We ran r2SCAN+rVV10 on HgPbS (space group P3m1, No. 156) (lattice fixed to that of HgGeS) (remark: doubtful: the gap is so narrow that the bands may be crossed or inverted) and found that its calculated Eg^dir is 0.859 eV.

When Sn₂BiScSe₂S₃ (space group Cm, No. 8) (ε_biax = +3.6% in the (001) plane, all other strains zero) is calculated with OFR2, the calculated Eg^dir is 0.819 eV.

We ran HSE06 hybrid DFT on W₂N₃Cl₃ (space group Pm, No. 6) and found that its calculated Eg^dir is 1.963 eV.

We ran evGW@r2SCAN on Pb₃SrTa₂S₉ (space group P-3m1, No. 164) and found that its calculated Eg^dir is 1.627 eV.

When YAlGeO₅ (space group Pbam, No. 55) (+1.12% shear deformation between [100] and [001]) is calculated with HSE06 hybrid DFT, the calculated Eg^dir is 5.914 eV.

When B3N2P (space group Fmm2) is calculated with PBE0, the calculated Eg^dir is 2.239 eV and the median of the optical transition energies is 7.277 eV.

When Pb₂ScO₃F (space group P4/nmm, No. 129) is calculated with DD-r2SCANH, the calculated Eg^dir is 3.563 eV.

We ran HSEsol on LiN₃ (lithium azide) (space group R-3m, No. 166) (+3.38% shear deformation between [0001] and [1-100]) and found that its calculated Eg^dir is 5.322 eV.

When Yb₂O₂S (ytterbium oxysulfide) (space group P-3m1, No. 164) (at 6 GPa) is calculated with DD-PBE0 (remark: 4f levels left out), the calculated Eg^dir is 4.624 eV.

When GaAl₂P₃ (space group P3m1, No. 156) (ε_[0001] = -1.6%, uniaxial) is calculated with DFT (PBEsol), the calculated Eg^dir is 1.851 eV.

We ran MS2 on kesterite CZTS (at 4 GPa) and found that its calculated Eg^dir is 0.589 eV.

We ran DD-RSH-CAM on C₂Cl₁₆Si₆ (space group P-1, No. 2) and found that its calculated Eg^dir is 7.931 eV.